* MgPd7Sb2As2 (C2/m), (001) surface, 15.0 Å film: HSE06 (remark: doubtful: it includes the strain energy of another functional's geometry) surface energy γ 1.23 J/m2
* In2Ga2Al2N3AsP2 (P1, no. 1): r²SCAN volumetric mass density 4.900 g/cm^3, average nearest-neighbor distance 2.109 angstrom, unit-cell edge length a 6.245 angstrom, lattice constant b 6.254 angstrom, cell length c 6.985 angstrom, average nearest-neighbor distance for gallium atoms 1.977 angstrom
* ReGaSi (P4/nmm), (110) surface, 9.0 Å film: PET-OMat-S (machine-learned potential) surface energy γ 1.73 J/m2
* Al6P5Sb (P3m1, no. 156), selenium on the phosphorus site (site 5 of 5), substituted fraction x = 1/15: PBEsol ΔE_sub 0.52 eV
* BeCdZnTe3 (P3m1, no. 156), neutral antisite tellurium on the zinc sublattice, 24-atom supercell, referenced to the pure elements: PET-OMAD-S (machine-learned potential) formation energy 2.69 eV
* Ba2Si3O8 (P2_1/c, no. 14), (0 0 1) surface plane, 13.9 Å thick: r²SCAN electron affinity χ 1.62 eV
* Ti13Nb3 (Amm2, no. 38), tantalum on the titanium site (site 1 of 7), substituted fraction x = 1/26: vdW-DF2 electronic DOS in a window of about ±0.4 eV centered on the Fermi energy 1.467 states/eV per atom
* Mg2TiGeN4 (Pmn21): r²SCAN average electron effective mass 1.33 m_0